Calculated properties

| Crystal | Symmetry | Functional | Average DOS within approximately ±0.4 eV of the Fermi level [states/eV per atom] | Total energy minus that of the P$\bar{6}$2m configuration in which 50% of pairs are unlike [meV/atom] |
|---|---|---|---|---|
| Zr6GeBi2 | P-6 | PBEsol | 0.746 | 95.44 |